CH3CH2CH2 adsorbed on Al/Ru-terminated RuAl(110) by rev-vdW-DF2 -> q_Bader(ads) -0.35 e, Δφ on adsorption at 1.01 nm² per adsorbate -0.71 eV, highest-frequency harmonic mode of the adsorbate 3018 cm⁻¹
TiCpCl3 adsorbed on Al-terminated γ-TiAl(110) precovered with 3.7 CH3CH(CH2)CH3 per nm², surface cell area 1.37 nm² by rev-vdW-DF2 (remark: the surface itself rearranges; may include a further rebuilding of the surface) -> q_Bader(ads) -0.10 e, work-function difference between the surface with and without the adsorbate -0.24 eV, highest-frequency harmonic mode of the adsorbate 3167 cm⁻¹
Ru(dmbd)(CO)3 adsorbed on Ru(10-15) precovered with 5.9 NH per nm², 1.69 nm² cell, dmbd: 2,3-dimethylbutadiene by rev-vdW-DF2 (remark: the layer rearranges into a higher form than its reference, and a lower one may exist; an adsorbed state may be short-lived; the search may have missed a lower arrangement of the layer) -> q_Bader(ads) -1.11 e, work-function difference between the surface with and without the adsorbate 0.21 eV, highest-frequency harmonic mode of the adsorbate 3057 cm⁻¹
CHC(O)CCHCHC on Pt(111) by rev-vdW-DF2 -> q_Bader(ads) -0.33 e, Δφ on adsorption at 1.29 nm² per adsorbate -0.12 eV, highest-frequency harmonic mode of the adsorbate 3049 cm⁻¹